Calculated properties

Within DFT-HSE06, the O2 interstitial in amorphous Ga2O3 (remark: a learned potential made the glass; not checked against measurements; only 4 of 8 sites gave a value; it may sooner change its charge at most sites; a lower hop is often missed; one hop doesn't show how mobile it is; the sites that gave a value needn't be typical) is found to have a standard deviation σ over sites neighbouring voids of the smallest energy barrier for O2 to reach another site in one jump in the 0 charge state of 0.79 eV.